{"compound": "Mn3Ga", "system": "(10-10) film, about 9 Å thick, with Al for the outermost Ga", "method": "HSE06", "net spin moment [μB/atom]": 2.7}
{"compound": "Ta₂S₃", "system": "thin (110)-oriented layer, about 11 Å thick, with Mo for the outermost Ta", "method": "HSE06", "net spin moment [μB/atom]": 0.1}
{"compound": "NdTeCl", "system": "thin (001)-oriented layer, about 8 Å thick", "method": "LDA", "net spin moment [μB/atom]": 1.0}
{"compound": "PtCoGa", "space_group": "P-1, triclinic", "method": "HSE06", "net spin moment [μB/atom]": 0.6}